DFT results

LuBa$_{2}$PO$_{6}$ in Fm$\bar{3}$m, lattice fixed to that of Ba$_{2}$LuSbO$_{6}$ by HSE06+BSE -> refractive index at λ = 589 nm from the Bethe–Salpeter equation 2.099
RuCr$_{3}$ in Immm by r2SCAN -> lowest optical-branch frequency at the BZ center (negative for an imaginary mode) 142.2 cm⁻¹
Bi$_{3}$AuCo in P2$_{1}$/m, (001) plane strained biaxially by +2% by r2SCAN -> cell parameter a 7.923 Å, lattice parameter b 4.126 Å, lattice constant c 7.798 Å, ρ$_{calc}$ 11.64 g/cc, average distance from each atom to its closest neighbor 2.741 Å, shortest Bi–neighbor distance in the first coordination shell 2.669 Å
CuNb$_{3}$N in Pm$\bar{3}$m by LDA -> DOS near E$_{F}$ (about ±0.2 eV) 0.856 states/eV per atom
CSi$_{3}$ in P3m1 by TASK -> DOS near E$_{F}$ (about ±0.4 eV) 0.126 states/eV per atom
Zn$_{6}$MgSe$_{5}$Te$_{2}$ in R3m by r2SCAN -> enthalpy of formation -0.80 eV per atom
KRhSe2 in R-3m by PBEsol -> bulk modulus B 58 GPa
Pb$_{4}$CdSSe$_{4}$ in I$\bar{4}$m2, lattice fixed to that of CdHg$_{4}$SSe$_{4}$ by PBEsol -> DOS near E$_{F}$ (about ±0.2 eV) 0.172 states/eV per atom
ZnCd$_{3}$Te$_{4}$ in P3m1 by GLLB-SC -> calculated minimum direct band gap 1.292 eV
AlGa$_{3}$N$_{2}$As$_{2}$ in Cm by r2SCAN -> enthalpy of formation -0.37 eV per atom
Sr$_{2}$BaO$_{3}$ in P$\bar{3}$m1 by PBEsol -> lowest optical-branch frequency at the BZ center (negative for an imaginary mode) 65.40 cm⁻¹, mean clamped-ion dielectric constant 4.059, isotropically averaged linear thermal expansion coefficient (TEC) at 300 K 13.45 10⁻⁶/K, linear thermal expansion coefficient perpendicular to the c axis at 300 K 13.44 10⁻⁶/K, linear thermal expansion coefficient parallel to the c axis at 300 K 13.46 10⁻⁶/K, mode-averaged Grüneisen parameter at T = 300 K 1.678
Pd$_{3}$AuW$_{2}$ in Pmm2 by EAM (force field) -> average volume per atom 16.5 Å³/atom
Ru2GeAl in P4/mmm, on the lattice of Ru2GeSn by optB86b-vdW -> calculated bandgap 0.00 eV
Pd$_{4}$Se in P$\bar{4}$2$_{1}$c, (001) plane strained biaxially by -2% by r²SCAN+SOC -> DOS near E$_{F}$ (about ±0.2 eV) 0.458 states/eV per atom, E$_{strain}$ 5.215 meV atom⁻¹, average in-plane normal stress (+ tensile, − compressive) -2.464 GPa
WTa$_{4}$ in R$\bar{3}$m, -4.5% [11$\bar{2}$0] uniaxial strain by HSE06 -> average volume per atom 17.4 Å³/atom
BiCs$_{2}$YSeS$_{3}$ in Pm by r2SCAN -> average volume per atom 30.8 Å³/atom
VMo3Cu4Al4 in I4mm, at 4 GPa by LDA -> DOS near E$_{F}$ (about ±0.4 eV) 0.488 states/eV per atom
Ga$_{3}$Sc$_{5}$N$_{8}$ in Immm by r2SCAN -> lowest optical-branch frequency at the BZ center (negative for an imaginary mode) -51.10 cm⁻¹
Ga$_{4}$ZnCdO$_{8}$ in R3m by mBJ -> calculated minimum direct band gap 2.731 eV
InCrHf$_{2}$ in P4/mmm by HSE03+SOC (remark: without LO-TO splitting) -> maximum zone-center phonon frequency (no LO-TO splitting) 232 cm⁻¹
SrGa2Se4 in I422 by PBEsol -> bulk modulus B 34 GPa
Zn$_{2}$CuY$_{3}$ in P$\bar{3}$m1 by HSE06 -> calculated bandgap 0.00 eV
V$_{2}$ScN in Cmmm by PBEsol (remark: without LO-TO splitting) -> maximum zone-center phonon frequency (no LO-TO splitting) 679 cm⁻¹
Rb4LiH5 in R-3m by r²SCAN-L (remark: doubtful) -> electron band mass 0.51 m_e